Simulation summary

[PBEsol+U] ErIrSi3 in I4mm: density of states within about 0.2 eV of the Fermi level = 1.041 states/eV per atom, spin polarisation near the Fermi level = -73.32 %, largest spin moment on one atom = 2.356 μB
[DFT-HSE06] Hf-Cu-In compound HfCuIn in P6_3mc, No. 186: density of states within about 0.2 eV of the Fermi level = 0.182 states/eV per atom
[TASK] fcc silver, +1% uniaxial strain along [110]: density of states within about 0.2 eV of the Fermi level = 0.242 states/eV per atom, mean Fermi velocity = 15.72 10⁵ m/s, Drude plasma energy (mean over directions) = 9.659 eV, resistivity times mean free path, ρλ (mean over directions) = 8.511 10⁻¹⁶ Ω m² [lab value: unstrained Ag (Fm-3m): plasma energy 9.2 eV (Drude fit with constant interband permittivity)]
[DFT-PBEsol] Y3Ni2Au in P4/mmm: density of states within about 0.2 eV of the Fermi level = 0.733 states/eV per atom, shear modulus (Hill average) = 34.92 GPa, Young's modulus (Hill average) = 93.19 GPa, elastic constant C11 = 137.8 GPa, elastic constant C12 = 68.10 GPa, elastic constant C13 = 71.18 GPa